orthorhombic HgSnSe(010) surface (No. 67), half a layer of Hg termination above SnSe by r²SCAN+rVV10 → electron work function 4.3 eV
Cu2O3 (Fdd2), O vacancy, site 16b at 0.02 0.33 0.12 by r²SCAN with HSE06 band edges (remark: further charges may be stable) → ε(2+/1+) − Ev 1.17 eV, Ec − ε(2+/1+) 0.37 eV, ε(1+/0) − Ev 1.54 eV, Ec − ε(1+/0) 0.01 eV
sinoite (Si2N2O), defect pair of an oxygen-on-nitrogen antisite and an oxygen-on-nitrogen antisite by r²SCAN (remark: the host may rearrange around O_N–O_N(-1)) → ε(1−/2−) − Ev 4.69 eV
cubic HfS2 (No. 227), hydrogen at an interstitial site, optimal growth conditions for forming the defect by r²SCAN with HSE06 band edges → defect formation energy ΔHD,q (q = +1, EF = EV) -0.17 eV, defect formation energy ΔHD,q (q = 0, EF = EV) 1.26 eV, defect formation energy ΔHD,q (q = -1, EF = EV) 3.08 eV
Y5Pt3 (P63/mcm), (0001) surface, ending in half a plane of Y over Y3Pt3 by r²SCAN → half the trace of the surface stress tensor (tensile positive) 1.1 N/m
monoclinic ScZr5N4(001) surface (No. 12), Zr termination above N and Zr by r²SCAN → electron work function 3.8 eV
orthorhombic Tl2PbCu(NO2)6(010) surface (No. 69), half a layer of Tl2O4 termination above N by r²SCAN → offset of occupied surface levels above the VB edge 0.19 eV, energy of the lowest unoccupied surface state below the CBM 0.10 eV, half the trace of the surface stress tensor (tensile positive) 0.0 N/m
orthorhombic Ag2HgGeTe2Se2(001) surface (No. 42), half a layer of Ag termination above 2 Se by r²SCAN+rVV10 → electron work function 5.2 eV